Calculated properties

DFT-LDA gives neutral V_O (site 2 of 7) in Na2S2O7 (sodium pyrosulfate) [P-1] (vs. pure elements, 44 atoms/cell) (remark: doubtful: it includes the strain energy of another functional's geometry) a formation energy of 2.76 eV.
DFT (PBEsol) predicts that neutral V_Cu in Cu1 Ga1 Se4 Zn2 [R3m] (vs. pure elements, 32 atoms/cell) has a formation energy of 0.59 eV.
LAK predicts that neutral V_Ca in Ca1 Ge1 P1 Rh2 [I4mm] (vs. pure elements, 25 atoms/cell) (remark: doubtful: it includes the strain energy of another functional's geometry) has a formation energy of 2.13 eV.
PET-OMat-S (machine-learned potential) gives neutral V_B (9-fold site) in B3 Co1 W3 [Cmcm] (vs. pure elements, 42 atoms/cell) a formation energy of 1.34 eV.
r2SCAN meta-GGA predicts that a neutral W vacancy (10-fold site) in W2B3 [Imm2] (25-atom cell, B-rich) has a formation energy of 1.34 eV.
HSE06 hybrid DFT predicts that neutral O_i in Al1 Ba1 Sr1 Zn1 [R3m] (vs. pure elements, 28 atoms/cell) (remark: doubtful: it includes the strain energy of another functional's geometry) has a formation energy of -4.73 eV.
r2SCAN meta-GGA gives neutral antisite vanadium on the nickel sublattice (site 5 of 5) in Mn1 Ni14 V1 [P4/mmm] (vs. pure elements, 32 atoms/cell) (remark: doubtful) a formation energy of -0.20 eV.
HSE06 hybrid DFT predicts that neutral V_P (site 3 of 4) in ordered Hf0.25Zr0.75P [P3m1] (vs. pure elements, 32 atoms/cell) (remark: doubtful: it includes the strain energy of another functional's geometry) has a formation energy of 4.14 eV.
AM05 predicts that neutral Zn_P in As1 Ca1 P1 Sr1 Zn1 [Cmc21] (vs. pure elements, 30 atoms/cell) (remark: doubtful: it includes the strain energy of another functional's geometry) has a formation energy of 3.71 eV.
MS-PBEl gives neutral V_Mo (next to 2 Mo and 6 Ta) in Mo5 Ta2 [R-3m] (Ta-rich environment, 28 atoms per supercell) (remark: doubtful: it includes the strain energy of another functional's geometry) a formation energy of 3.69 eV.
r²SCAN+rVV10 predicts that a neutral Se-on-Te antisite in HfPtSe2Te2 [P-3m1] (24-atom cell, from the pure elements) has a formation energy of -0.90 eV.
DFT (PBEsol) predicts that neutral V_Y in In2 N4 Sc1 Y1 [I4/mmm] (vs. pure elements, 32 atoms/cell) (remark: doubtful) has a formation energy of 9.05 eV.
r2SCAN meta-GGA predicts that neutral Ta_Rh in ordered Ta2.5Nb0.5Rh [P-4m2] (vs. pure elements, 32 atoms/cell) has a formation energy of 1.38 eV.
DFT-LDA gives neutral Te_Se (next to 3 Zr) in ordered Zr0.5Ti0.5SeTe [P3m1] (vs. pure elements, 24 atoms/cell) (remark: doubtful: it includes the strain energy of another functional's geometry) a formation energy of 0.76 eV.
r2SCAN meta-GGA predicts that neutral V_In (next to 4 As) in As5 Ga4 In2 Sb1 [Pm] (vs. pure elements, 24 atoms/cell) (remark: doubtful) has a formation energy of 3.24 eV.
r2SCAN meta-GGA gives neutral Cu_Y in Cu1 Mg2 Y2 [C2/c] (vs. pure elements, 30 atoms/cell) a formation energy of 1.12 eV.
DFT-LDA predicts that neutral Li_i in Al6 As3 P1 Sb2 [Pm] (vs. pure elements, 24 atoms/cell) (remark: doubtful: it includes the strain energy of another functional's geometry) has a formation energy of 0.00 eV.
HSE06 hybrid DFT predicts that neutral N_i in O1 Si1 Y1 [R-3m] (vs. pure elements, 24 atoms/cell) (remark: doubtful: it includes the strain energy of another functional's geometry) has a formation energy of 1.12 eV.
r²SCAN+D3(BJ)-ATM predicts that a neutral Al vacancy (site 1 of 2) in Sc2Al3N5 [Imm2] (50-atom cell, from the pure elements) has a formation energy of 9.27 eV.
DFT (PBEsol) gives neutral V_C (next to 4 Hf and 2 Zr) in ordered Hf0.2Zr0.8C [I4/mmm] (vs. pure elements, 50 atoms/cell) a formation energy of 1.15 eV.
r2SCAN meta-GGA gives neutral V_In (site 3 of 5) in Ag1 Ba2 In7 [P-4m2] (vs. pure elements, 30 atoms/cell) a formation energy of 0.80 eV.
DFT (PBEsol) predicts that neutral V_Ru in Ir5 Ru1 [Cmmm] (Ru-rich environment, 36 atoms per supercell) (remark: doubtful) has a formation energy of 2.46 eV.
HSE06 hybrid DFT gives neutral V_O in MnC6N6H8O2 [C2/m] (vs. pure elements, 46 atoms/cell) (remark: doubtful: it includes the strain energy of another functional's geometry) a formation energy of 1.97 eV.
DFT-LDA predicts that neutral H_i in ordered In2.5Al0.5NAs2 [P3m1] (vs. pure elements, 36 atoms/cell) (remark: doubtful: it includes the strain energy of another functional's geometry) has a formation energy of -0.82 eV.
r²SCAN+D4 gives neutral Cs_Sr in Bi2 Cs2 Mg1 Sr1 [P-4m2] (vs. pure elements, 24 atoms/cell) (remark: doubtful: it includes the strain energy of another functional's geometry) a formation energy of 2.89 eV.
HSE06 hybrid DFT gives neutral V_S in S1 Si1 U1 [P4/nmm] (vs. pure elements, 24 atoms/cell) (remark: doubtful: it includes the strain energy of another functional's geometry) a formation energy of 4.03 eV.
r2SCAN meta-GGA gives a neutral Al-on-Ir antisite in SrTaIr2Al [I-4m2] (25-atom cell, from the pure elements) a formation energy of 1.76 eV.
DFT (PBEsol) gives neutral V_W in Br5 Cl1 Rb2 W1 [I4mm] (vs. pure elements, 36 atoms/cell) (remark: doubtful: a missing or small moment may come from starting with too little spin, or none) a formation energy of 1.94 eV.
DFT (PBEsol) gives neutral In_i in Ga1 In2 Te3 [P-3m1] (vs. pure elements, 24 atoms/cell) (remark: doubtful) a formation energy of 1.46 eV.
DFT (PBEsol) predicts that neutral Ti_Zr in ordered SrZr0.5Ti0.5O3 [C2/m] (vs. pure elements, 40 atoms/cell) has a formation energy of 0.75 eV.
r2SCAN meta-GGA predicts that neutral Ni_Ge in Ge2 Ni4 Si2 Zr3 [C2/m] (vs. pure elements, 33 atoms/cell) has a formation energy of 1.51 eV.
HSE06 hybrid DFT gives neutral V_Hf in Ag1 Au1 Hf1 [P4/nmm] (vs. pure elements, 24 atoms/cell) (remark: doubtful: it includes the strain energy of another functional's geometry) a formation energy of 3.32 eV.